Calculated properties

Sc8FeAl2 (No. 12) was studied in r2SCAN, where its field gradient Vzz (Fe) equals -1.67 ×10²¹ V/m², its field gradient's asymmetry (Fe) equals 0.95, its field gradient Vzz (Al) equals 0.79 ×10²¹ V/m², its field gradient's asymmetry (Al) equals 0.69, its quadrupole coupling size (Al) equals 2.80 MHz and its highest NQR line (Al) equals 0.780 MHz.

Within r2SCAN+rVV10, Li3Tl2I5 (No. 12) is found to have a volume of 33.3 Å³ per atom.

Within r2SCAN+U+rVV10, Rb2Mn3Br8 (R-3m) is found to have an energy above hull of 46 meV/atom and a density of 3.80 g/cm³.

Within r2SCAN+rVV10, SrScAs (P4/nmm) is found to have a resistivity times mean free path along worst axis of 55.3 ×10⁻¹⁶ Ω m² and a spin polarisation of current of 34 %.

VMoTe4 (No. 187) was studied in r2SCAN+rVV10, where its energy of formation equals -0.36 eV per atom.

Tl-1212 TlSr2YCu2O7 was studied in r2SCAN, where its hole mass (in the ab plane) equals 0.37 m_e.

Within r2SCAN+U, SrLaMnTiO6 (No. 13) is found to have a site moments (Mn) of 3.46 μB.

Within r2SCAN+U, MgCo2F6 (R3) is found to have a field gradient Vzz (Mg) of 0.38 ×10²¹ V/m², a field gradient's asymmetry (Mg) of 0.00, a quadrupole coupling size (Mg) of 1.85 MHz and a highest NQR line (Mg) of 0.555 MHz.

Within r2SCAN, WRh3Zn2 (No. 123) is found to have an absorption of a small sphere in water (400 to 700 nm) of 13 μm²/μm³ and an absorption of a small sphere in water (700 to 1350 nm) of 4.8 μm²/μm³.

Within r2SCAN+rVV10, Cs(NH3)2Te (No. 15) is found to have a mean Bader basin volume (Cs) of 38.3 Å³, a mean Bader basin volume (N) of 18.9 Å³, a mean Bader basin volume (H) of 4.2 Å³ and a mean Bader basin volume (Te) of 45.4 Å³.

Sc3CSb (No. 63) was studied in r2SCAN, where its calculated band gap equals 0.00 eV.

Within r2SCAN, YRh4In (No. 216) is found to have a bulk modulus of 175 GPa.

Within r2SCAN, TaVP (No. 62) is found to have an elastic constant (C11) of 390 GPa, an elastic constant (C12) of 211 GPa, an elastic constant (C13) of 134 GPa, an elastic constant (C22) of 352 GPa, an elastic constant (C23) of 157 GPa and an elastic constant (C33) of 422 GPa.

Within r2SCAN+rVV10, Ba8As2P3 (No. 65) is found to have a field gradient Vzz (As) of -2.70 ×10²¹ V/m², a field gradient's asymmetry (As) of 0.34, a quadrupole coupling size (As) of 20.3 MHz and a highest NQR line (As) of 10.3 MHz.

Within HSE06, K2NiP2 (No. 63) is found to have a calculated band gap of 1.85 eV.

Within r2SCAN shifted to the HSE06 gap, Ca2LuTaO6 (No. 14) is found to have an onset of direct absorption at 1 per μm of 5.80 eV, a calculated onset above band gap of 0.12 eV, an onset of direct absorption at 10 per μm of 5.96 eV, a direct absorption at 589 nm of 0.00 per μm and an efficiency of an ideal solar cell 0.5 μm thick by direct absorption of 0.0 %.

Cs2HgF (No. 12) was studied in r2SCAN+rVV10, where its states at Fermi level with spin-orbit coupling equals 0.46 per eV per atom.

Within r2SCAN, BaRuSn4 (No. 140) is found to have an electrons per atom (filled shells, Ba 5p) of 6.0, a band centre from the Fermi level (filled shells, Ba 5p) of -14.04 eV, an electrons per atom (filled shells, Ru 4d) of 7.7, a band centre from the Fermi level (filled shells, Ru 4d) of -1.81 eV, an electrons per atom (filled shells, Sn 5s) of 1.5 and a band centre from the Fermi level (filled shells, Sn 5s) of -6.87 eV.

Within r2SCAN+U, K3LiCr2Cl9 (No. 164) is found to have a mean spins with what they induce (Cr) of 3.5 μB.

Within r2SCAN+rVV10, C13H15NO5 (No. 2) is found to have a field gradient Vzz (N) of 3.09 ×10²¹ V/m², a field gradient's asymmetry (N) of 0.62, a quadrupole coupling size (N) of 1.53 MHz and a highest NQR line (N) of 1.38 MHz.

Within r2SCAN, the 119Sn Mössbauer spectrum of La8Sn5As (I-4) is found to have a mean isomer shift against CaSnO3 or SnO2 of 1.92 mm/s.

Within r2SCAN+rVV10, HfSnS3 (No. 11) is found to have a field gradient Vzz (Hf) of 8.17 ×10²¹ V/m², a field gradient's asymmetry (Hf) of 0.07, a quadrupole coupling size (Hf) of 666 MHz, a highest NQR line (Hf) of 143 MHz, a field gradient Vzz (Sn) of 13.4 ×10²¹ V/m² and a field gradient's asymmetry (Sn) of 0.82.

Within r2SCAN+U shifted to the HSE06 gap, NiRhF6 (No. 225) is found to have a refractive index at long wavelengths of 1.70, an electronic permittivity of 2.89, a refractive index at 589 nm of 1.83, an onset of direct absorption at 1 per μm of 2.10 eV, a calculated onset above band gap of 0.12 eV and an onset of direct absorption at 10 per μm of 3.50 eV.

Within HSE06, RbBa2Mn2F11 (No. 139) is found to have a sizes of the largest moments within atomic spheres (Mn) of 3.29 μB.

Na3Pa3UN8 (R-3m) was studied in r2SCAN, where its distance to the next valence band equals 0.00 eV.

BaAg2Hg2O4 (No. 125) was studied in r2SCAN shifted to the HSE06 gap, where its calculated onset above band gap equals 0.64 eV, its onset of direct absorption at 10 per μm equals 3.39 eV, its direct absorption at 589 nm equals 0.00 per μm and its efficiency of an ideal solar cell 0.5 μm thick by direct absorption equals 7.1 %.

Within HSE06, Rb2InRhO4 (P-3m1) is found to have a calculated band gap of 3.11 eV.

Within r2SCAN+U, ZnVP2O7 (No. 2) is found to have an elastic constant (C45) of -8.6 GPa, an elastic constant (C46) of 4.6 GPa and an elastic constant (C56) of -3.8 GPa.

Eu2FeH6 (Fm-3m) was studied in r2SCAN, where its elastic constant (C11) equals 119 GPa, its elastic constant (C12) equals 30.2 GPa and its elastic constant (C44) equals 31.6 GPa.

Within r2SCAN+rVV10, K2ZnTiSe4 (No. 82) is found to have an energy above hull of 71 meV/atom, a cohesive energy of 3.63 eV/atom and a density of 3.61 g/cm³.

Within r2SCAN, Ti3Cu (No. 123) is found to have a plasma frequency of 2.94 eV, a rms Fermi velocity of 2.82 ×10⁵ m/s, a resistivity times mean free path of 17.7 ×10⁻¹⁶ Ω m², a lowest plasma frequency of 2.71 eV, a highest plasma frequency of 3.05 eV and a resistivity times mean free path along best axis of 15.8 ×10⁻¹⁶ Ω m².

C3H4F3NO (No. 14) was studied in r2SCAN+rVV10, where its mean Bader charge (C) equals 1.26 e, its mean Bader charge (H) equals 0.21 e, its mean Bader charge (O) equals -1.25 e, its mean Bader charge (N) equals -1.33 e and its mean Bader charge (F) equals -0.68 e.